OH-terminated amorphous SiO2 (4.1 OH/nm²), reaction O-H* + O-B(OH)2* → (O)2B(OH)* + H2O (condensation; following O-H* + BCl3 → O-BCl2* + HCl and then O-BCl2* + H2O → O-BCl(OH)* + HCl and then O-BCl(OH)* + H2O → O-B(OH)2* + HCl; the grafted B is bonded to one O of the surface), 1.45 nm² cell; transition-state theory on RPBE//r2SCAN+rVV10 (remark: not checked against measurements; one patch of a glass that a learned potential made); log10 of the rate constant of crossing the barrier in s⁻¹ (100 °C): 2.7; log10 of the rate constant of crossing the barrier in s⁻¹ (200 °C): 4.7; log10 of the rate constant of crossing the barrier in s⁻¹ (300 °C): 6.0; log10 of the rate constant of crossing the barrier in s⁻¹ (400 °C): 6.9